Calculations on Sc₃S₂ (R3̄m) with SevenNet-l3i5 (machine-learned potential) yield a G_H of 36.23 GPa, a polycrystalline Young's modulus (Hill) of 96.39 GPa, a C11 of 139.3 GPa, a C12 of 55.85 GPa, a C13 of 79.48 GPa and a C33 of 151.8 GPa.
Calculations on ordered In₀.₂₅Al₀.₇₅P₀.₂₅As₀.₇₅ (Pmm2) with GGA-PBEsol (remark: without LO-TO splitting) yield a highest-frequency Γ mode without LO–TO splitting of 410 cm-1.